formula  symmetry  case  theory  remark  result
HZO  P-1, No. 2  As on the Zr site, ordered phase of the alloy  DD-RSH-CAM  -  d_min(As–O), q = +1 1.79 Å; As off-site displacement, q = +1 0.25 Å; d_min(As–O), q = -1 1.79 Å; As off-site displacement, q = -1 0.43 Å
beta-gallium oxide  C2/m, No. 12  As on the O site, 4i Wyckoff site, 3 Ga neighbours, mean distance 1.87 Å  DD-RSH-CAM  -  d_min(As–O), q = +5 1.77 Å; As off-site displacement, q = +5 1.56 Å; d_min(As–O), q = +1 1.88 Å; As off-site displacement, q = +1 0.48 Å; d_min(As–Ga), q = -1 2.24 Å; As off-site displacement, q = -1 0.61 Å
MgO  Fm-3m  interstitial As  DD-RSH-CAM  the guest may have taken a host atom's site; this charge state isn't settled  d_min(As–O), q = +5 1.76 Å; d_min(As–Mg), q = -3 2.32 Å
indium gallium zinc oxide  R3m, No. 160  As on the Zn site  HSE06  this charge state isn't settled  d_min(As–O), q = +3 1.70 Å; As off-site displacement, q = +3 0.09 Å; d_min(As–O), q = +1 1.83 Å; As off-site displacement, q = +1 0.08 Å
rhombohedral barium titanate  R3m, No. 160  As on the O site  DD-RSH-CAM  -  d_min(As–O), q = +5 1.84 Å; As off-site displacement, q = +5 0.57 Å; d_min(As–O), q = +3 1.79 Å; As off-site displacement, q = +3 1.02 Å; d_min(As–O), q = +1 1.91 Å; As off-site displacement, q = +1 0.29 Å
trigonal yttrium oxyfluoride  -  As on the Y site  HSE06  -  d_min(As–O), q = +2 1.68 Å; As off-site displacement, q = +2 0.70 Å; d_min(As–O), q = 0 1.82 Å; As off-site displacement, q = 0 0.40 Å; d_min(As–O), q = -2 1.90 Å; As off-site displacement, q = -2 0.94 Å
tetragonal lead titanate  P4mm, No. 99  As on the Ti site  DD-RSH-CAM  -  d_min(As–O), q = +1 1.68 Å; As off-site displacement, q = +1 0.01 Å; d_min(As–O), q = -1 1.73 Å; As off-site displacement, q = -1 0.29 Å
cubic strontium titanate  Pm-3m, No. 221  As on the Sr site  DD-RSH-CAM  -  d_min(As–O), q = +1 1.81 Å; As off-site displacement, q = +1 0.89 Å
wurtzite ZnO  P63mc  interstitial As  DD-RSH-CAM  -  d_min(As–O), q = +3 1.76 Å; d_min(As–O), q = +1 1.82 Å; d_min(As–O), q = 0 1.76 Å
alpha-quartz silica  -  As on the O site  r2SCAN  -  d_min(As–O), q = +4 1.93 Å; As off-site displacement, q = +4 1.49 Å; d_min(As–O), q = +3 1.99 Å; As off-site displacement, q = +3 1.42 Å; d_min(As–O), q = +2 2.07 Å; As off-site displacement, q = +2 1.10 Å
anatase (titanium dioxide)  -  As in an interstitial position  DD-RSH-CAM  this charge state isn't settled  d_min(As–O), q = +5 1.70 Å; d_min(As–O), q = +3 1.78 Å; d_min(As–O), q = 0 1.86 Å
HfO2  Pca21  As on Hf's site  HSE06  -  d_min(As–O), q = +1 1.79 Å; As off-site displacement, q = +1 0.28 Å; d_min(As–O), q = -1 1.83 Å; As off-site displacement, q = -1 0.38 Å